Computed values

Formula; System; Method; Remark; Result
a shorted capacitor of wurtzite Al0.67Sc0.33N (0001) between W(110) electrodes; 8 cation planes thick, ordered alloy with zigzag chains of the rarer cation, bcc W strained to fit the film, abrupt single-domain model, with 1/3 N added for each outermost cation at its top interface, polarized toward the top interface, planes counted from the interface that the polarization points away from; r²SCAN+rVV10; not checked against measurements; "DOS at the Fermi level in cation layer 1 0.047 per eV per cation; DOS at the Fermi level in cation layer 2 0.0046 per eV per cation; DOS at the Fermi level in cation layer 3 0.00058 per eV per cation; DOS at the Fermi level in cation layer 4 8e-05 per eV per cation; DOS at the Fermi level in cation layer 5 9.1e-05 per eV per cation; DOS at the Fermi level in cation layer 6 0.00053 per eV per cation"
a shorted capacitor of wurtzite Al0.67Sc0.33N (0001) between Au(001) electrodes; 8 cation planes thick, ordered alloy with zigzag chains of the rarer cation, fcc Au strained to fit the film, abrupt single-domain model, planes counted from the interface that the polarization points away from; r²SCAN+rVV10; not checked against measurements; "DOS at the Fermi level in cation layer 1 0.0063 per eV per cation; DOS at the Fermi level in cation layer 2 0.0030 per eV per cation; DOS at the Fermi level in cation layer 3 0.00031 per eV per cation; DOS at the Fermi level in cation layer 4 9.1e-05 per eV per cation; DOS at the Fermi level in cation layer 5 0.00012 per eV per cation; DOS at the Fermi level in cation layer 6 0.00050 per eV per cation"
ferroelectric Pca2_1 Hf0.5Zr0.5O2(111) film sandwiched between Ru(0001) electrodes under short-circuit conditions; 6 cation planes thick, ordered alloy, hcp Ru strained to fit the film, abrupt single-domain model, polarization counted from cubic fluorite, with Mg in place of all the outermost cations and 1 O removed for each outermost cation at its top interface, polarized away from the top interface, planes counted from the interface that the polarization points away from; r²SCAN+rVV10; not checked against measurements; "DOS at the Fermi level in cation layer 1 0.014 per eV per cation; DOS at the Fermi level in cation layer 2 0.0072 per eV per cation; DOS at the Fermi level in cation layer 3 0.00032 per eV per cation; DOS at the Fermi level in cation layer 4 0.00030 per eV per cation; DOS at the Fermi level in cation layer 5 0.0054 per eV per cation; DOS at the Fermi level in cation layer 6 0.12 per eV per cation"
TiN/o-HfO2/TiN stack in short circuit ((001)-oriented Pca2_1 film, Ti-terminated (111) electrodes); 8 cation planes thick, rock-salt TiN strained to fit the film, abrupt single-domain model, polarization counted from cubic fluorite, with 1/2 O removed for each outermost cation at its top interface, polarized toward the top interface, planes counted from the interface that the polarization points away from; r²SCAN+rVV10; not checked against measurements; "DOS at the Fermi level in cation layer 1 0.24 per eV per cation; DOS at the Fermi level in cation layer 2 0.013 per eV per cation; DOS at the Fermi level in cation layer 3 0.0018 per eV per cation; DOS at the Fermi level in cation layer 4 0.00050 per eV per cation; DOS at the Fermi level in cation layer 5 0.0031 per eV per cation; DOS at the Fermi level in cation layer 6 0.036 per eV per cation"
tetragonal-phase (P4mm) PbTiO3 (001) capacitor with a SrO-ended SrRuO3(001) lower electrode and a SrO-ended SrVO3(001) upper electrode, shorted; 17 cation planes thick, ending in TiO2, cubic perovskite SrRuO3 and cubic perovskite SrVO3 strained to fit the film, abrupt single-domain model, polarized away from the top interface, reached by spontaneous reversal from the opposite polarity, planes counted from the interface that the polarization points away from; r²SCAN+rVV10; not checked against measurements; "DOS at the Fermi level in cation layer 1 0.0010 per eV per cation; DOS at the Fermi level in cation layer 2 5.6e-05 per eV per cation; DOS at the Fermi level in cation layer 3 2.7e-05 per eV per cation; DOS at the Fermi level in cation layer 4 2.6e-06 per eV per cation; DOS at the Fermi level in cation layer 5 1.2e-06 per eV per cation; DOS at the Fermi level in cation layer 6 3.3e-07 per eV per cation"
short-circuited asymmetric capacitor of tetragonal PbTiO3 (001) (P4mm) on SrRuO3(001) with SrO termination, topped by Pd(001); 17 cation planes ending in TiO2, cubic perovskite SrRuO3 and fcc Pd electrodes coherently matched to the film, abrupt single-domain model, P pointing from the top interface toward the bottom, plane 1 next to the top interface; r²SCAN+rVV10; not checked against measurements; "DOS at the Fermi level in cation layer 1 0.072 per eV per cation; DOS at the Fermi level in cation layer 2 0.0062 per eV per cation; DOS at the Fermi level in cation layer 3 0.0031 per eV per cation; DOS at the Fermi level in cation layer 4 0.00026 per eV per cation; DOS at the Fermi level in cation layer 5 0.00011 per eV per cation; DOS at the Fermi level in cation layer 6 1.6e-05 per eV per cation"
shorted capacitor of tetragonal (P42/nmc) ZrO2 (100) between O-ended RuO2(100) electrodes; 8 cation planes thick, clamped to the polar phase's lattice, pseudocubic indices, fourfold axis in the plane along the polar phase's long axis, rutile RuO2 strained to fit the film, single domain, planes counted from an interface, mean of both sides; r²SCAN+rVV10; "not checked against measurements; an electrode reconstructed; an interface reacted"; "DOS at the Fermi level in cation layer 1 0.0385 per eV per cation; DOS at the Fermi level in cation layer 2 0.0022 per eV per cation; DOS at the Fermi level in cation layer 3 0.000195 per eV per cation; DOS at the Fermi level in cation layer 4 1.9e-05 per eV per cation"
short-circuited Pt/o-Hf0.5Zr0.5O2/Pt heterostructure (polar Pca2_1 phase, all layers (111)-oriented); 6 cation planes thick, ordered alloy, fcc Pt strained to fit the film, abrupt single-domain model, polarization counted from cubic fluorite, polarized from bottom to top, with one O vacancy just under cation plane 2 from the bottom (by its place in the cubic fluorite), on a site that is fourfold in the bulk, one per 45 Å², neutral cell, planes counted from the interface that the polarization points away from; r²SCAN+rVV10; "not checked against measurements; an electrode reconstructed"; "DOS at the Fermi level in cation layer 1 0.040 per eV per cation; DOS at the Fermi level in cation layer 2 0.0021 per eV per cation; DOS at the Fermi level in cation layer 3 9.3e-05 per eV per cation; DOS at the Fermi level in cation layer 4 0.00012 per eV per cation; DOS at the Fermi level in cation layer 5 0.0024 per eV per cation; DOS at the Fermi level in cation layer 6 0.037 per eV per cation"